DFT results

When P incorporated on the O sublattice (P(O)) (site 3 of 3) in WAlO4 [C2/m, No. 12] (1-in-24 replacement) is calculated with HSE06, the calculated maximum gap around the Fermi energy is 1.100 eV, the calculated electronic gap between occupied and empty levels is 1.100 eV, the total spin moment per cell is 1 μ_B and the largest local magnetic moment (spin contribution) is 0.460 μ_B.
When Ga incorporated on the Mg sublattice (Ga(Mg)) in ordered Mg0.5Zn0.5S [P-4m2, No. 115] (1-in-8 replacement) is calculated with HSE06, the calculated maximum gap around the Fermi energy is 2.750 eV, the calculated electronic gap between occupied and empty levels is 0.372 eV, the total spin moment per cell is 1 μ_B and the largest local magnetic moment (spin contribution) is 0.311 μ_B.
We ran HSE06 on O incorporated on the F sublattice (O(F)) in Fr2RbLuF6 [Fm-3m, No. 225] (1-in-18 replacement) and found that its calculated maximum gap around the Fermi energy is 3.528 eV, its calculated electronic gap between occupied and empty levels is 3.528 eV, its total spin moment per cell is 1 μ_B and its largest local magnetic moment (spin contribution) is 0.885 μ_B.
We ran LDA on In3GaAl3P7 [Cm] and found that its calculated maximum gap around the Fermi energy is 0.834 eV and its calculated electronic gap between occupied and empty levels is 0.834 eV.
We ran HSE06 on HgZn2Se3 [Cc] and found that its calculated maximum gap around the Fermi energy is 1.356 eV and its calculated electronic gap between occupied and empty levels is 1.356 eV.
We ran r2SCAN+SOC on Se incorporated on the Te sublattice (Se(Te)) (next to 2 Cd, 1 Hg and 1 Zn) in ordered Cd0.5Hg0.25Zn0.25Te [Pmm2, No. 25] (1-in-16 replacement) and found that its calculated maximum gap around the Fermi energy is 0.478 eV and its calculated electronic gap between occupied and empty levels is 0.478 eV.
When As incorporated on the Se sublattice (As(Se)) in ordered PbS0.75Se0.25 [Pmmm, No. 47] (1-in-4 replacement) is calculated with optB88-vdW, the calculated maximum gap around the Fermi energy is 0.321 eV and the calculated electronic gap between occupied and empty levels is 0.000 eV.
We ran r2SCAN+rVV10 on neutral antisite N on the C sublattice (N(C)) in NaHCN2 [Pbcm, No. 57] (40-atom supercell) and found that its calculated maximum gap around the Fermi energy is 1.620 eV and its calculated electronic gap between occupied and empty levels is 1.620 eV.
When Re substituting for Pt in 1T-PtS2 [P-3m1] (1 in 9) is calculated with HSE06, the calculated maximum gap around the Fermi energy is 1.163 eV, the calculated electronic gap between occupied and empty levels is 1.163 eV, the total spin moment per cell is 3 μ_B and the largest local magnetic moment (spin contribution) is 2.483 μ_B. Measurements on undoped PtS2 (P-3m1) find a band gap of 0.95 eV (layer-type structure).
When Ge incorporated on the Ga sublattice (Ge(Ga)) (site 2 of 4) in ordered GaSe0.5S0.5 [P-6m2, No. 187] (1-in-24 replacement) is calculated with HSE12 (remark: doubtful), the calculated maximum gap around the Fermi energy is 0.844 eV and the total spin moment per cell is 1 μ_B.
When a neutral O interstitial defect (O(i)) in Ga5AlN6 [Pm, No. 6] (24-atom supercell) is calculated with PBEsol+D3(BJ), the calculated maximum gap around the Fermi energy is 1.904 eV and the calculated electronic gap between occupied and empty levels is 1.904 eV.
When neutral antisite Se on the In sublattice (Se(In)) (site 7 of 8) in a sheet of ordered InTe0.25Se0.375S0.375 (32-atom supercell) is calculated with HISS (remark: doubtful: the cell, or its vacuum, may be too small for this result), the calculated maximum gap around the Fermi energy is 1.726 eV and the calculated electronic gap between occupied and empty levels is 1.726 eV.
We ran HSE06 on K2H6PbO6 [R-3] and found that its calculated maximum gap around the Fermi energy is 3.899 eV and its calculated electronic gap between occupied and empty levels is 3.899 eV.
When S substituting for O in MgH4O2At2 [C2/m] (1 in 8) is calculated with mBJ, the calculated maximum gap around the Fermi energy is 4.052 eV and the calculated electronic gap between occupied and empty levels is 4.052 eV.
We ran HSE06 on Nb substituting for Mn in Cs2MnBr6 [Fm-3m] (1 in 4) and found that its calculated maximum gap around the Fermi energy is 0.600 eV, its calculated electronic gap between occupied and empty levels is 0.000 eV, its total spin moment per cell is 10 μ_B and its largest local magnetic moment (spin contribution) is 3.847 μ_B.
We ran r2SCAN+rVV10 on Pb incorporated on the In sublattice (Pb(In)) (site 1 of 3) in ordered Sc0.625In0.375N [R3m, No. 160] (1-in-9 replacement) and found that its calculated maximum gap around the Fermi energy is 0.801 eV and its calculated electronic gap between occupied and empty levels is 0.000 eV.
We ran PBEsol on KSrBr3 [R-3] and found that its calculated maximum gap around the Fermi energy is 4.569 eV and its calculated electronic gap between occupied and empty levels is 4.569 eV.
We ran M05 on monoclinic AlNbO4 and found that its calculated maximum gap around the Fermi energy is 6.158 eV and its calculated electronic gap between occupied and empty levels is 6.158 eV.
We ran DD-r2SCANH on a neutral F vacancy (V(F)) (site 1 of 2) in CsH4AlO2F4 [C2/c, No. 15] (24-atom supercell) (remark: doubtful: a label or description may not fit the structure that was computed) and found that its calculated maximum gap around the Fermi energy is 7.186 eV and its calculated electronic gap between occupied and empty levels is 3.616 eV.
We ran PBEsol on Ra substituting for Cs in CsK2Sb [Fm-3m] (1 in 8) and found that its calculated maximum gap around the Fermi energy is 0.860 eV and its calculated electronic gap between occupied and empty levels is 0.000 eV. In experiments on CsK2Sb (cubic, AlCu2Mn type, Fm-3m), the band gap is 1.0 eV (p-type).
When I substituting for S in KNaS [Pnma] (1 in 8) is calculated with HSE06, the calculated maximum gap around the Fermi energy is 3.048 eV and the calculated electronic gap between occupied and empty levels is 0.000 eV.
We ran r2SCAN+D3(BJ) on Ge incorporated on the Si sublattice (Ge(Si)) in ZrSi2O6 [C2/c, No. 15] (1-in-8 replacement) and found that its calculated maximum gap around the Fermi energy is 5.544 eV and its calculated electronic gap between occupied and empty levels is 5.544 eV.
We ran optB86b-vdW on Ir incorporated on the Mg sublattice (Ir(Mg)) in wurtzite-stannite MgCu2SiS4 (1-in-4 replacement) (remark: doubtful) and found that its calculated maximum gap around the Fermi energy is 0.760 eV. In the lab, undoped MgCu2SiS4 (orthorhombic, Pmn21) shows a band gap of 3.2 eV.
We ran HSE06 on a neutral Rb vacancy (V(Rb)) in RbK2Ag3Sb2 [R-3m, No. 166] (32-atom supercell) and found that its calculated maximum gap around the Fermi energy is 1.657 eV and its calculated electronic gap between occupied and empty levels is 0.000 eV.
We ran HSE06 on the neutral Co self-interstitial (Co(i)) in BaOsCoO6 [P312, No. 149] (27-atom supercell) and found that its calculated maximum gap around the Fermi energy is 1.749 eV, its calculated electronic gap between occupied and empty levels is 1.749 eV, its total spin moment per cell is 0.000 μ_B and its largest local magnetic moment (spin contribution) is 0.027 μ_B.
We ran HISS on a neutral F interstitial defect (F(i)) in Ba2CuWO6 [I4/mmm, No. 139] (30-atom supercell) (remark: doubtful) and found that its calculated maximum gap around the Fermi energy is 0.666 eV.
We ran HSE06 on Ge incorporated on the In sublattice (Ge(In)) in tetragonal Rb2KInF6 (1-in-4 replacement) and found that its calculated maximum gap around the Fermi energy is 5.260 eV, its calculated electronic gap between occupied and empty levels is 1.542 eV, its total spin moment per cell is 1 μ_B and its largest local magnetic moment (spin contribution) is 0.309 μ_B.
We ran DD-r2SCANH on the neutral Al self-interstitial (Al(i)) in ordered Ba0.5Sr0.5Al2O4 [P-31m, No. 162] (42-atom supercell) (remark: doubtful) and found that its calculated maximum gap around the Fermi energy is 3.072 eV.
We ran rVV10 on As incorporated on the Sb sublattice (As(Sb)) (site 2 of 2) in GeSbF5 [P1, No. 1] (1-in-4 replacement) and found that its calculated maximum gap around the Fermi energy is 4.337 eV and its calculated electronic gap between occupied and empty levels is 4.337 eV.
When a neutral Cd vacancy (next to 2 S and 2 Se) in Cd3Zn2S3Se2 [Imm2] (30-atom cell) is calculated with DD-r2SCANH, the calculated maximum gap around the Fermi energy is 2.272 eV and the calculated electronic gap between occupied and empty levels is 2.272 eV.
When Fe substituting for Ca in cubic CaSiO3 perovskite [Pm-3m] (1 in 8) is calculated with DD-r2SCANH (remark: doubtful: the cell's symmetry or starting geometry may have kept it from a lower structure), the calculated maximum gap around the Fermi energy is 4.973 eV and the calculated electronic gap between occupied and empty levels is 4.973 eV.
We ran DSH on a neutral Si-on-Ge antisite in SiGe [P4122] (64-atom cell) and found that its calculated maximum gap around the Fermi energy is 0.953 eV and its calculated electronic gap between occupied and empty levels is 0.953 eV. As measured, Si0.5Ge0.5 (alloy, amorphous) has an optical gap of 1.43 eV (film, hydrogenated a-Si,Ge:H, about 50 at.% Ge, magnetron sputtered, Tauc plot).